Simulation summary

Sn substituting for As (site 2 of 2) in Cs2As3 (space group Fmmm) (1 in 18) was studied in r²SCAN+rVV10, where its net μ$_{spin}$ per cell equals 1 μB and its maximum spin magnetic moment on a single atom equals 0.144 μB.
Ir$_{Pd}$ in PdF$_4$ (space group I4$_1$md) (substituted fraction x = 1/8) was studied in SOGGA, where its net μ$_{spin}$ per cell equals 1.001 μB and its maximum spin magnetic moment on a single atom equals 0.695 μB.
Neutral V$_{H}$ in cubic AlLiK$_2$H$_6$ (40-atom host supercell) was studied in DFT (PBEsol), where its net μ$_{spin}$ per cell equals 0.999 μB and its maximum spin magnetic moment on a single atom equals 0.065 μB.
Within r2SCAN meta-GGA, a tin dopant on a chromium site in rhombohedral CrLaO3 (1 in every 8 substituted) (remark: doubtful: the moment doesn't fit the electron count, so bands are partly filled on this k-mesh) is found to have a net μ$_{spin}$ per cell of 3.407 μB and a maximum spin magnetic moment on a single atom of 2.915 μB.
O substituting for F (site 3 of 3) in SrGaF5 (space group C2/c) (1 in 20) was studied in r²SCAN+D3(BJ), where its net μ$_{spin}$ per cell equals 1 μB and its maximum spin magnetic moment on a single atom equals 0.832 μB.
Within DFT (PBEsol), a neutral Sr vacancy in SrHfO3 (space group R-3) (30-atom cell) is found to have a net μ$_{spin}$ per cell of 1.998 μB and a maximum spin magnetic moment on a single atom of 0.228 μB.
Cu$_{Zn}$ in Zn$_2$Cd$_2$S$_3$Se (space group Fmm2) (with 10% copper) was studied in r2SCAN meta-GGA, where its net μ$_{spin}$ per cell equals 1 μB and its maximum spin magnetic moment on a single atom equals 0.404 μB.
Within v2-sregTM, Te$_{In}$ in wolframite-type VInO$_4$ (space group P2/c) (substituted fraction x = 1/4) is found to have a net μ$_{spin}$ per cell of 0.999 μB and a maximum spin magnetic moment on a single atom of 0.766 μB.
Tl$_{Hg}$ in Zn$_2$HgMg$_3$Te$_6$ (space group P3m1) (substituted fraction x = 1/4) was studied in mBEEF (remark: doubtful: the moment doesn't fit the electron count, so bands are partly filled on this k-mesh), where its net μ$_{spin}$ per cell equals 0.556 μB and its maximum spin magnetic moment on a single atom equals 0.103 μB.
Within PBEsol+SOC, Na$_{Sr}$ (8-fold site) in beta-Sr$_2$SiO$_4$ (space group P2$_1$/c) (substituted fraction x = 1/8) is found to have a net μ$_{spin}$ per cell of 0.999 μB, a maximum spin magnetic moment on a single atom of 0.345 μB and a largest absolute orbital contribution to an atom's magnetic moment of 0.001 μB.
Bi$_{Se}$ (3-fold site) in TiSe$_5$ (space group Cmcm) (with 3.33% bismuth) was studied in HSE06+D3(BJ) (remark: doubtful), where its net μ$_{spin}$ per cell equals 0.000 μB and its maximum spin magnetic moment on a single atom equals 0.008 μB.
A substitutional vanadium impurity at the W site (next to 6 S) in MoWS$_2$Se$_2$ (space group P$\bar{6}$m2) (substituted fraction x = 1/6) was studied in r2SCAN meta-GGA (remark: doubtful), where its net μ$_{spin}$ per cell equals 0.267 μB and its maximum spin magnetic moment on a single atom equals 0.227 μB.
Fe substituting for Hg in HgTe (space group F-43m) (1 in 16) was studied in r2SCAN meta-GGA (remark: doubtful: the moment doesn't fit the electron count, so bands are partly filled on this k-mesh), where its net μ$_{spin}$ per cell equals 4.252 μB and its maximum spin magnetic moment on a single atom equals 3.404 μB.
Within SCAN+rVV10, P$_{O}$ (3-fold site) in fergusonite NbLuO$_4$ (space group C2/c) (substituted fraction x = 1/16) is found to have a net μ$_{spin}$ per cell of 1 μB and a maximum spin magnetic moment on a single atom of 0.308 μB.
Fe$_{Cr}$ in MnCrO$_4$ (space group Cmcm) (substituted fraction x = 1/6) was studied in r²SCAN+rVV10 (remark: not the ground state), where its net μ$_{spin}$ per cell equals 32 μB and its maximum spin magnetic moment on a single atom equals 3.647 μB.
Within DFT (PBEsol), a neutral Si vacancy in ZnCs2Si (space group Cmcm) (32-atom host supercell) (remark: doubtful: the moment doesn't fit the electron count, so bands are partly filled on this k-mesh) is found to have a net μ$_{spin}$ per cell of 0.999 μB and a maximum spin magnetic moment on a single atom of 0.028 μB.
Neutral Vac$_{O}$ (site 3 of 3) in VHf$_3$O$_8$ (space group C2/m) (36-atom host supercell) was studied in TASK, where its net μ$_{spin}$ per cell equals 5 μB and its maximum spin magnetic moment on a single atom equals 1.903 μB.
Within DFT (PBEsol), As$_{S}$ in ordered MgS$_{0.2}$Se$_{0.8}$ (space group Immm) (substituted fraction x = 1/7) is found to have a net μ$_{spin}$ per cell of 1 μB and a maximum spin magnetic moment on a single atom of 0.349 μB.
Ge$_{Ga}$ in GaCrF$_4$ (space group C2/c) (substituted fraction x = 1/6) was studied in HSE06 hybrid DFT, where its net μ$_{spin}$ per cell equals 19 μB.
A neutral Sn vacancy (site 1 of 2) in a sheet of MgSn3O4 (32-atom cell) was studied in DFT (PBEsol), where its net μ$_{spin}$ per cell equals 2 μB and its maximum spin magnetic moment on a single atom equals 0.120 μB.
Within DFT (PBEsol), a substitutional vanadium impurity at the Y site in Y$_2$CaO$_4$ (space group Cmcm) (substituted fraction x = 1/8) is found to have a net μ$_{spin}$ per cell of 2 μB and a maximum spin magnetic moment on a single atom of 1.492 μB.
Sn substituting for Sb in In4P3Sb (space group P1) (1 in 4) was studied in DFT-LDA (remark: doubtful), where its net μ$_{spin}$ per cell equals 0.293 μB and its maximum spin magnetic moment on a single atom equals 0.040 μB.
A neutral H interstitial in MgGeP2O8 (space group C2/m) (48-atom cell) was studied in vdW-DF-cx (remark: doubtful), where its net μ$_{spin}$ per cell equals 0.415 μB and its maximum spin magnetic moment on a single atom equals 0.078 μB.
Nitrogen substituting for oxygen (4-fold site) in Ba1 O8 Se2 Sr1 (space group R-3) (3.12% N substitution) was studied in DFT (PBEsol), where its net μ$_{spin}$ per cell equals 1 μB and its maximum spin magnetic moment on a single atom equals 0.573 μB.